Computed values

| compound | case | theory | remark | result |
|---|---|---|---|---|
| a free-standing (-111) film of 8 cation layers cut from monoclinic (P21/c) Hf0.5Zr0.5O2 | Hf and Zr in alternate planes, bare | r²SCAN+rVV10 | not checked against measurements | mean bond length of O bound to 2 cations (at the face with the lower vacuum level) 1.97 Å; mean Bader charge of O bound to 2 cations (at the face with the lower vacuum level) -1.21 e; mean bond length of O bound to 3 cations (at the face with the lower vacuum level) 2.14 Å; mean Bader charge of O bound to 3 cations (at the face with the lower vacuum level) -1.33 e; mean bond length of O bound to 4 cations (at the face with the lower vacuum level) 2.19 Å; mean Bader charge of O bound to 4 cations (at the face with the lower vacuum level) -1.36 e |
| vacuum-separated ZrO2 (001) slab containing 8 cation planes and constructed from the non-centrosymmetric orthorhombic structure (space group Pca2_1) | [001] polar axis, 1×2 in-plane supercell, 1 extra O²⁻ on the positive surface and 1 missing from the negative surface per 53 Å² | r²SCAN+rVV10 | not checked against measurements | mean bond length of O bound to 2 cations (at the polarization's negative face) 2.01 Å; mean Bader charge of O bound to 2 cations (at the polarization's negative face) -1.25 e; mean bond length of O bound to 3 cations (at the polarization's negative face) 2.17 Å; mean Bader charge of O bound to 3 cations (at the polarization's negative face) -1.34 e; mean bond length of O bound to 4 cations (at the polarization's negative face) 2.23 Å; mean Bader charge of O bound to 4 cations (at the polarization's negative face) -1.39 e |